First-principles data

DFT (PBEsol) predicts that an indium dopant on an aluminum site (site 3 of 5) in ZnGa3Al12 (P4/mmm) (1 in 24) has an average DOS within approximately ±0.4 eV of the Fermi level of 0.371 states/eV per atom. HSE06 hybrid DFT predicts that an aluminum dopant on a magnesium site in Mg2Pt (I4/mcm) (1 in 16) has an average DOS within approximately ±0.4 eV of the Fermi level of 0.281 states/eV per atom. r2SCAN+D3(BJ) predicts that the neutral palladium vacancy (site 1 of 4) in LaY2Pd9 (P4/mmm) (24-atom cell) has an average DOS within approximately ±0.4 eV of the Fermi level of 0.340 states/eV per atom. r2SCAN meta-GGA gives Ba2MgAg7 (P-4m2) an average DOS within approximately ±0.4 eV of the Fermi level of 0.374 states/eV per atom. rVV10 predicts that a neutral interstitial hydrogen atom in NiAg8 (I4/mmm) (27-atom cell) has an average DOS within approximately ±0.4 eV of the Fermi level of 0.341 states/eV per atom. DFT (PBEsol) gives a phosphorus dopant on a bismuth site (site 2 of 2) in Pd3Bi (Pmma) (1 in 8) an average DOS within approximately ±0.4 eV of the Fermi level of 0.537 states/eV per atom. r2SCAN+rVV10 predicts that a cobalt dopant on a titanium site in TiCr2 (Fd-3m) (1 in 8) has an average DOS within approximately ±0.4 eV of the Fermi level of 0.698 states/eV per atom, a spin polarization ratio near the Fermi energy of 9.58 %, a net spin magnetisation per cell of 4.227 μB and a highest spin moment of any atom of 1.999 μB. HSE12 predicts that Zr substituting for Y in Y2CuSe (R-3m) (1 in 14) has an average DOS within approximately ±0.4 eV of the Fermi level of 0.484 states/eV per atom.